First-principles data

We ran rev-vdW-DF2//r2SCAN+rVV10 on bis(tert-butylimido)bis(dimethylamido)molybdenum adsorbed on a full inhibitor layer of bis(dimethylamino)dimethylsilane (bound by SiMe2(NMe2)2 + H* → SiC4H12N* + C2H7N; 2.1 per nm²) on amorphous SiO2 with 4.1 OH per nm² (1.45 nm² cell) (remark: not checked against measurements; one patch of a glass that a learned potential made; the slab has a lower form) and found that its molecular adsorption energy (negative if bound) is -0.73 eV.

When HfCl4 adsorbed on a full inhibitor layer of (dimethylamino)trimethylsilane (bound by SiMe3(NMe2) + H* → SiC3H9* + C2H7N; 2.0 per nm²), less one molecule per cell, on β-Si3N4(0001) with 6.0 OH/nm² and 6.0 NH/nm² (1.50 nm² of surface per supercell) is calculated with optB88-vdW//r2SCAN+rVV10 (remark: not checked against measurements; includes a rearrangement of the surface; the slab has a lower form), the molecular adsorption energy (negative if bound) is -1.90 eV.

We ran r2SCAN+rVV10 on tricarbonyl(trimethylenemethane)ruthenium adsorbed on a full inhibitor layer of 2,2,6,6-tetramethyl-3,5-heptanedione (enol) (bound by Hthd → C11H19O2* + ½ H2; 1.3 per nm²), less one molecule per cell, on clean Cu(111) (1.48 nm² of surface per supercell) (remark: not checked against measurements; the inhibitors move aside, over an unknown barrier) and found that its molecular adsorption energy (negative if bound) is -1.25 eV.

When tricarbonyl(trimethylenemethane)ruthenium adsorbed on a full inhibitor layer of benzenethiol (bound by PhSH → C6H5S* + ½ H2; 2.8 per nm²) on clean TiN(100) (1.78 nm² of surface per supercell) is calculated with optB88-vdW//r2SCAN+rVV10 (remark: not checked against measurements; its electronic state is in doubt), the molecular adsorption energy (negative if bound) is -0.66 eV.

We ran HSE06-D3(BJ)//r2SCAN+rVV10 on tricarbonyl(cycloheptatriene)molybdenum adsorbed on amorphous TiO2 with 4.1 OH per nm² (1.46 nm² cell) (remark: not checked against measurements; one patch of a glass that a learned potential made) and found that its molecular adsorption energy (negative if bound) is -1.25 eV.

We ran optB88-vdW//r2SCAN+rVV10 on butyl(dimethylamino)dimethylsilane adsorbed on bare W(110) (1.13 nm² cell) (remark: not checked against measurements; crowded by its periodic images) and found that its molecular adsorption energy (negative if bound) is -1.49 eV.

When tetrakis(ethylmethylamido)hafnium adsorbed on a full inhibitor layer of bis(dimethylamino)dimethylsilane (bound by SiMe2(NMe2)2 → SiC6H17N2* + ½ H2; 1.9 per nm²) on clean Ru(0001) (1.57 nm² of surface per supercell) is calculated with r2SCAN+rVV10 (remark: not checked against measurements), the molecular adsorption energy (negative if bound) is -0.83 eV.

When bis(ethylcyclopentadienyl)ruthenium adsorbed on a full inhibitor layer of ethanol (bound by EtOH + OH* → C2H5O* + H2O; 5.9 per nm²) on amorphous HfO2 with 6.7 OH/nm² (1.19 nm² of surface per supercell) is calculated with optB88-vdW//r2SCAN+rVV10 (remark: not checked against measurements; one patch of a glass that a learned potential made), the molecular adsorption energy (negative if bound) is -1.07 eV.